We ran r2SCAN on Rb2BaMgSb2 (P-4m2) and found that its direction-averaged hole mass m_h (harmonic mean) is 2.387 m0. When HfPtSSe3 (P3m1) (+4.5% biaxial strain in the (0001) plane) is calculated with HSE06+D3, the strain component in the direction normal to (0001) is -4.200 %. When HfMnAu4 (C2/m) is calculated with PET-OMat-S (machine-learned potential) (remark: without LO-TO splitting), the highest optical phonon frequency at Γ is 178 cm^-1. When RhCu5 (Cmmm) (+3.6% shear strain between [100] and [001]) is calculated with LDA, the electronic DOS in a window of about ±0.2 eV centered on the Fermi energy is 0.472 states/eV per atom. We ran r2SCAN on ordered Sn0.3Si0.7 (I-4m2) (at 1.5 GPa) and found that its volumetric strain is -1.917 %. When CaMnF6 (R-3m) is calculated with vdW-DF-C09, the theoretical band gap E_g is 2.05 eV. When Li3ReO4 (I-42m) is calculated with PBEsol, the theoretical minimum direct band gap is 0.830 eV. When ordered AgInSe1.5Te0.5 (C2) is calculated with SevenNet-l3i5 (machine-learned potential), the volume is 30.4 Å³/atom. We ran PET-OMat-S (machine-learned potential) on C2V3Mo (P-3m1) and found that its θ_D from the mean sound velocity is 564.1 K. We ran optB88-vdW on AgCuV2O4 (P-6m2) and found that its magnetic moment is 0.14 μB per atom. We ran PET-MAD-S 1.6+D3(BJ) (machine-learned potential) on PbHg2ZnTe3S (Pmm2) and found that its highest Gamma-point phonon wavenumber of the calculated cell is 227.6 cm^-1 and its mixing enthalpy with respect to Pmm2 PbHg2ZnTe4 and Pmm2 PbHg2ZnS4 is 18.88 meV atom⁻¹. When LiAlS2 (P63/mmc) is calculated with r2SCAN, the minimum optical phonon frequency ω_min at the Γ point (imaginary modes negative) is -154.8 cm^-1, the mean high-frequency relative permittivity is 4.538, the long-wavelength refractive index n_∞ averaged over polarisation directions is 2.130 and the n_e − n_o is -0.276.